Formula	Space group	Case	Theory	Result
orthorhombic RuNO2F6	Cmmm	3 GPa	r2SCANh	theoretical E_gap 3.07 eV
monoclinic copper indium aluminum oxide (Cu2InAlO4)	C2/m	-	LDA	conduction-band effective mass 0.51 m_0
rhombohedral Mo2SSeTe2	R3m	ε_biax = +1.2% in the (0001) plane	revPBE0	theoretical smallest valence-to-conduction band gap at the same k-point 1.993 eV
tetragonal intermetallic YAg2Zn2	I4/mmm	biaxially strained by +2.4% in the (110) plane, cell otherwise fixed	PBEsol	lowest optical phonon frequency at Γ (imaginary shown as negative) 88.26 cm^-1
cubic intermetallic MgZnIn	F-43m	-	PBEsol	K_0 52 GPa
SrCaHg2Sn2	P3m1	-	HSE06	elastic stiffness constant C33 54.76 GPa; elastic stiffness constant C44 36.42 GPa; isotropic Poisson ratio (VRH) 0.227; longitudinal sound velocity v_l (polycrystalline) 3.292 km/s; polycrystalline shear wave velocity 1.956 km/s; Θ_D (elastic) 213.0 K
NiPtAl2	P4/mmm	-	rVV10	DOS within ~0.2 eV of E_F 0.437 states/eV per atom; average electron speed at the Fermi level 6.403 10⁵ m/s
LaFBrI	R3m	-	HSE06+D3	cell volume per atom 29.8 Å3/atom